Calculated properties

BiSbTe3, neutral Te-site vacancy (next to 3 Bi and 3 Sb) in a sheet, supercell of 20 atoms
functional: r2SCAN meta-GGA
thickness t measured between outermost atomic centres: 7.538 angstrom
mean outward NN displacement Δr around the defect: -0.115 angstrom
greatest distance moved by any host atom: 0.542 angstrom

TaZr2S6, neutral S-site vacancy (next to 2 Ta and 1 Zr) in a sheet, supercell of 27 atoms
functional: r2SCAN meta-GGA
thickness t measured between outermost atomic centres: 3.169 angstrom
mean outward NN displacement Δr around the defect: 0.411 angstrom
greatest distance moved by any host atom: 0.474 angstrom

WTa3Se8, neutral Ta-site vacancy (site 1 of 3) in a sheet, supercell of 36 atoms
functional: r2SCAN meta-GGA
thickness t measured between outermost atomic centres: 3.512 angstrom
mean outward NN displacement Δr around the defect: 0.072 angstrom
greatest distance moved by any host atom: 0.230 angstrom

PtPd2Te3Se3, neutral Pd-on-Te antisite in a sheet, 36-atom cell
functional: HSE06 hybrid DFT
thickness t measured between outermost atomic centres: 2.775 angstrom
mean outward NN displacement Δr around the defect: 0.009 angstrom
greatest distance moved by any host atom: 0.113 angstrom

Sb2S3, neutral Sb-on-S antisite (2-fold site) in a sheet, 30-atom cell
functional: r2SCAN meta-GGA
thickness t measured between outermost atomic centres: 4.796 angstrom
mean outward NN displacement Δr around the defect: -0.037 angstrom
greatest distance moved by any host atom: 0.153 angstrom

LiCaAs, (001) film, about 8 Å thick, with Ba for the outermost Ca
functional: DFT (PBEsol)
remark: doubtful
thickness t measured between outermost atomic centres: 7.592 angstrom

Bi2STeI2, neutral Bi-site vacancy (next to 3 I, 2 S and 1 Te) in a sheet, supercell of 36 atoms
functional: HSE06 hybrid DFT
thickness t measured between outermost atomic centres: 4.187 angstrom
mean outward NN displacement Δr around the defect: -0.338 angstrom
greatest distance moved by any host atom: 2.948 angstrom

AlCuTe2, neutral Cu-site vacancy in a sheet, supercell of 36 atoms
functional: r2SCAN meta-GGA
thickness t measured between outermost atomic centres: 3.438 angstrom
mean outward NN displacement Δr around the defect: -0.022 angstrom
greatest distance moved by any host atom: 0.317 angstrom

GaInTe2, neutral In-on-Ga antisite defect in a sheet, supercell of 36 atoms
functional: r2SCAN meta-GGA
thickness t measured between outermost atomic centres: 5.432 angstrom
mean outward NN displacement Δr around the defect: 0.150 angstrom
greatest distance moved by any host atom: 0.164 angstrom

GeSe, Al-on-Ge substitution in a sheet, 11.1% Al-doped
functional: r2SCAN meta-GGA
thickness t measured between outermost atomic centres: 1.513 angstrom
mean distance between the dopant and its 3 nearest neighbours: 2.302 angstrom
areal strain based on area per atom: 2.955 %

MnTaTe2, neutral Te-on-Mn antisite defect in a sheet, supercell of 32 atoms
functional: DFT (PBEsol)
thickness t measured between outermost atomic centres: 4.878 angstrom
greatest distance moved by any host atom: 0.769 angstrom

In4Se3S, Ga-on-In substitution (site 1 of 4) in a sheet, 6.25% Ga-doped
functional: HSE06 hybrid DFT
thickness t measured between outermost atomic centres: 5.381 angstrom
mean distance between the dopant and its 4 nearest neighbours: 2.491 angstrom
areal strain based on area per atom: -0.851 %

BaTiF6, (11-20) film, about 7 Å thick, with H for the outermost F
functional: DFT (PBEsol)
thickness t measured between outermost atomic centres: 5.761 angstrom
substituent–host nearest-neighbor distance in the film: 1.759 angstrom

MoZrTi2Te8, neutral Ti-site vacancy in a sheet, supercell of 24 atoms
functional: r2SCAN meta-GGA
remark: not the ground state
thickness t measured between outermost atomic centres: 3.560 angstrom
mean outward NN displacement Δr around the defect: 0.025 angstrom
greatest distance moved by any host atom: 0.126 angstrom

H3OBr (space group R3m), 2D sheet, number of layers: 1
functional: HSE06+D3
thickness t measured between outermost atomic centres: 1.105 angstrom
a-axis length: 4.953 angstrom

Ti2Hf3S4Se6, neutral Hf-on-Ti antisite defect (next to 4 S and 2 Se) in a sheet, supercell of 30 atoms
functional: r2SCAN meta-GGA
thickness t measured between outermost atomic centres: 3.248 angstrom
mean outward NN displacement Δr around the defect: 0.080 angstrom
greatest distance moved by any host atom: 0.097 angstrom

ZrSeTe, neutral Zr-site vacancy in a sheet, supercell of 36 atoms
functional: r2SCAN meta-GGA
thickness t measured between outermost atomic centres: 3.711 angstrom
mean outward NN displacement Δr around the defect: -0.265 angstrom
greatest distance moved by any host atom: 2.225 angstrom

C3NH5Br (space group P-1), 2D sheet, N = 2 layers
functional: HSE06+D3
thickness t measured between outermost atomic centres: 8.472 angstrom
mean interlayer spacing ⟨d⟩: 4.667 angstrom

PdN2O6, neutral N-site vacancy in a sheet, supercell of 36 atoms
functional: HSE06 hybrid DFT
thickness t measured between outermost atomic centres: 4.417 angstrom
mean outward NN displacement Δr around the defect: -0.372 angstrom
greatest distance moved by any host atom: 1.183 angstrom

Hf3TiS5Se3, neutral Se vacancy (site 3 of 3) in a sheet, 36-atom cell
functional: DFT (PBEsol)
thickness t measured between outermost atomic centres: 3.288 angstrom
mean outward NN displacement Δr around the defect: 0.336 angstrom
greatest distance moved by any host atom: 0.341 angstrom

SiBiTe3, neutral Si-on-Bi antisite defect in a sheet, supercell of 30 atoms
functional: r2SCAN meta-GGA
thickness t measured between outermost atomic centres: 4.000 angstrom
mean outward NN displacement Δr around the defect: -0.260 angstrom
greatest distance moved by any host atom: 0.260 angstrom

Hf2Ti2Se7Te, neutral Se vacancy (site 3 of 7) in a sheet, 36-atom cell
functional: r2SCAN meta-GGA
thickness t measured between outermost atomic centres: 3.433 angstrom
mean outward NN displacement Δr around the defect: 0.397 angstrom
greatest distance moved by any host atom: 0.405 angstrom

PdSeO3, neutral Pd-site vacancy in a sheet, supercell of 40 atoms
functional: r2SCAN meta-GGA
thickness t measured between outermost atomic centres: 4.684 angstrom
mean outward NN displacement Δr around the defect: 0.166 angstrom
greatest distance moved by any host atom: 0.393 angstrom

Mo2SSeTe2, neutral Mo-site vacancy (next to 1 S, 2 Se and 3 Te) in a sheet, supercell of 36 atoms
functional: HSE06 hybrid DFT
thickness t measured between outermost atomic centres: 3.834 angstrom
mean outward NN displacement Δr around the defect: -0.089 angstrom
greatest distance moved by any host atom: 0.197 angstrom

CdAg2P2S6, neutral P-on-S antisite defect in a sheet, supercell of 33 atoms
functional: HSE06 hybrid DFT
thickness t measured between outermost atomic centres: 3.779 angstrom
greatest distance moved by any host atom: 0.222 angstrom

Sn2TiS6, vanadium-on-Sn substitution in a sheet, 12.5% V-doped
functional: r2SCAN meta-GGA
thickness t measured between outermost atomic centres: 2.881 angstrom
mean distance between the dopant and its 6 nearest neighbours: 2.411 angstrom
areal strain based on area per atom: -1.466 %

ScOBr, neutral Sc-on-Br antisite in a sheet, 24-atom cell
functional: DFT (PBEsol)
thickness t measured between outermost atomic centres: 6.355 angstrom
mean outward NN displacement Δr around the defect: -0.056 angstrom
greatest distance moved by any host atom: 1.010 angstrom

MoTe2, Al-on-Mo substitution in a sheet, 6.25% Al-doped
functional: r2SCAN meta-GGA
thickness t measured between outermost atomic centres: 3.659 angstrom
mean distance between the dopant and its 6 nearest neighbours: 2.786 angstrom
areal strain based on area per atom: 1.200 %

Sb4STe5, neutral Sb vacancy (site 3 of 4) in a sheet, 20-atom cell
functional: DFT (PBEsol)
thickness t measured between outermost atomic centres: 7.305 angstrom
mean outward NN displacement Δr around the defect: -0.141 angstrom
greatest distance moved by any host atom: 0.382 angstrom

AgBrCl, neutral Cl vacancy in a sheet, 36-atom cell
functional: r2SCAN meta-GGA
thickness t measured between outermost atomic centres: 3.370 angstrom
mean outward NN displacement Δr around the defect: 0.294 angstrom
greatest distance moved by any host atom: 0.415 angstrom

SiAsS (space group P-1), sheet, 4 layers
functional: HSE06+D3
remark: doubtful: the cell may not be fully relaxed
thickness t measured between outermost atomic centres: 19.20 angstrom
mean interlayer spacing ⟨d⟩: 5.476 angstrom

Bi2S2Se, neutral Se-site vacancy in a sheet, supercell of 35 atoms
functional: r2SCAN meta-GGA
thickness t measured between outermost atomic centres: 6.761 angstrom
mean outward NN displacement Δr around the defect: -0.106 angstrom
greatest distance moved by any host atom: 0.134 angstrom